{"formula": "Ga₅PdY₃", "sg": "P-62m, hexagonal", "xc": "DFT-r2SCAN", "number of electrons in occupied 4d states per Y atom": 2.1, "barycentre of the filled part of the Y 4d band referenced to the Fermi energy [eV]": -2.40, "number of electrons in occupied 4d states per Pd atom": 9.2, "barycentre of the filled part of the Pd 4d band referenced to the Fermi energy [eV]": -3.79, "number of electrons in occupied 4s states per Ga atom": 1.0, "barycentre of the filled part of the Ga 4s band referenced to the Fermi energy [eV]": -6.86}
{"formula": "Br₅CaK₂Na", "sg": "Cmc2₁, orthorhombic", "xc": "r²SCAN+rVV10", "number of electrons in occupied 3p states per K atom": 6.0, "mean energy of the filled potassium 3p states measured from the valence band edge [eV]": -11.78, "number of electrons in occupied 4p states per Br atom": 5.8, "mean energy of the filled bromine 4p states measured from the valence band edge [eV]": -1.02}
{"formula": "Br₃CsHRb", "sg": "Cmcm, orthorhombic", "xc": "r²SCAN+rVV10", "number of electrons in occupied 5p states per Cs atom": 6.0, "mean energy of the filled cesium 5p states measured from the valence band edge [eV]": -6.73, "number of electrons in occupied 4p states per Rb atom": 6.0, "mean energy of the filled rubidium 4p states measured from the valence band edge [eV]": -9.16, "number of electrons in occupied 1s states per H atom": 0.6, "mean energy of the filled hydrogen 1s states measured from the valence band edge [eV]": -5.05}
{"formula": "Ag₂InMgZn", "sg": "P3m1, trigonal", "xc": "DFT-r2SCAN", "number of electrons in occupied 5p states per In atom": 2.9, "barycentre of the filled part of the In 5p band referenced to the Fermi energy [eV]": -2.68}
{"formula": "Ir₂LaNb₂", "sg": "I4/mmm, tetragonal", "xc": "DFT-r2SCAN", "number of electrons in occupied 5d states per La atom": 2.2, "barycentre of the filled part of the La 5d band referenced to the Fermi energy [eV]": -2.38, "number of electrons in occupied 4f states per La atom": 0.2, "barycentre of the filled part of the La 4f band referenced to the Fermi energy [eV]": -2.08, "number of electrons in occupied 4d states per Nb atom": 4.2, "barycentre of the filled part of the Nb 4d band referenced to the Fermi energy [eV]": -2.93}
{"formula": "Co2ZrGe", "sg": "Fm-3m", "xc": "DFT-r2SCAN", "number of electrons in occupied 4p states per Ge atom": 3.2, "barycentre of the filled part of the Ge 4p band referenced to the Fermi energy [eV]": -4.07}
{"formula": "Br₆K₅Rb", "sg": "C2/m, monoclinic", "xc": "r²SCAN+rVV10", "number of electrons in occupied 4p states per Rb atom": 6.0, "mean energy of the filled rubidium 4p states measured from the valence band edge [eV]": -8.65, "number of electrons in occupied 3p states per K atom": 6.0, "mean energy of the filled potassium 3p states measured from the valence band edge [eV]": -11.44, "number of electrons in occupied 4p states per Br atom": 5.8, "mean energy of the filled bromine 4p states measured from the valence band edge [eV]": -0.48}
{"formula": "WPd4Ag", "sg": "Pmmm", "xc": "DFT-r2SCAN", "number of electrons in occupied 5d states per W atom": 4.7, "barycentre of the filled part of the W 5d band referenced to the Fermi energy [eV]": -3.09, "number of electrons in occupied 4d states per Pd atom": 9.3, "barycentre of the filled part of the Pd 4d band referenced to the Fermi energy [eV]": -3.07, "number of electrons in occupied 4d states per Ag atom": 9.8, "barycentre of the filled part of the Ag 4d band referenced to the Fermi energy [eV]": -4.50}
{"formula": "As₃GaNi₁₂", "sg": "P4/mmm, tetragonal", "xc": "DFT-r2SCAN", "number of electrons in occupied 4s states per As atom": 1.7, "barycentre of the filled part of the As 4s band referenced to the Fermi energy [eV]": -12.84, "number of electrons in occupied 4p states per As atom": 3.7, "barycentre of the filled part of the As 4p band referenced to the Fermi energy [eV]": -5.98}
{"formula": "BaNb₂O₆Ti₂", "sg": "P4/mmm, tetragonal", "xc": "r²SCAN+U", "number of electrons in occupied 5p states per Ba atom": 5.9, "barycentre of the filled part of the Ba 5p band referenced to the Fermi energy [eV]": -12.97, "number of electrons in occupied 3d states per Ti atom": 2.2, "barycentre of the filled part of the Ti 3d band referenced to the Fermi energy [eV]": -3.86, "number of electrons in occupied 4d states per Nb atom": 3.6, "barycentre of the filled part of the Nb 4d band referenced to the Fermi energy [eV]": -3.04}
{"formula": "V(CO3)2", "sg": "I-42d", "xc": "r²SCAN+U", "number of electrons in occupied 3d states per V atom": 2.9, "mean energy of the filled vanadium 3d states measured from the valence band edge [eV]": -3.45, "number of electrons in occupied 2p states per C atom": 1.4, "mean energy of the filled carbon 2p states measured from the valence band edge [eV]": -6.66, "number of electrons in occupied 2p states per O atom": 4.7, "mean energy of the filled oxygen 2p states measured from the valence band edge [eV]": -3.95}
{"formula": "V2Pd9Ga", "sg": "P4/mmm", "xc": "DFT-r2SCAN", "number of electrons in occupied 3d states per V atom": 3.6, "barycentre of the filled part of the V 3d band referenced to the Fermi energy [eV]": -2.05, "number of electrons in occupied 4d states per Pd atom": 9.3, "barycentre of the filled part of the Pd 4d band referenced to the Fermi energy [eV]": -3.03, "number of electrons in occupied 4s states per Ga atom": 1.3, "barycentre of the filled part of the Ga 4s band referenced to the Fermi energy [eV]": -6.40}
{"formula": "CaFeInO₄", "sg": "Cmcm, orthorhombic", "xc": "r²SCAN+U", "number of electrons in occupied 2p states per O atom": 5.1, "mean energy of the filled oxygen 2p states measured from the valence band edge [eV]": -2.09}
{"formula": "F₂H₅N₂Sc", "sg": "P2₁/c, monoclinic", "xc": "r²SCAN+rVV10", "number of electrons in occupied 3d states per Sc atom": 1.1, "mean energy of the filled scandium 3d states measured from the valence band edge [eV]": -2.45, "number of electrons in occupied 2p states per N atom": 4.4, "mean energy of the filled nitrogen 2p states measured from the valence band edge [eV]": -3.04, "number of electrons in occupied 1s states per H atom": 0.4, "mean energy of the filled hydrogen 1s states measured from the valence band edge [eV]": -5.31}
{"formula": "Sr5Rh2", "sg": "C2/c", "xc": "DFT-r2SCAN", "number of electrons in occupied 4d states per Rh atom": 9.1, "barycentre of the filled part of the Rh 4d band referenced to the Fermi energy [eV]": -1.40}
{"formula": "BaPt₂Sn₄Sr", "sg": "Amm2, orthorhombic", "xc": "DFT-r2SCAN", "number of electrons in occupied 5p states per Ba atom": 6.0, "barycentre of the filled part of the Ba 5p band referenced to the Fermi energy [eV]": -13.94, "number of electrons in occupied 5d states per Pt atom": 9.1, "barycentre of the filled part of the Pt 5d band referenced to the Fermi energy [eV]": -3.56, "number of electrons in occupied 5s states per Sn atom": 1.6, "barycentre of the filled part of the Sn 5s band referenced to the Fermi energy [eV]": -7.34}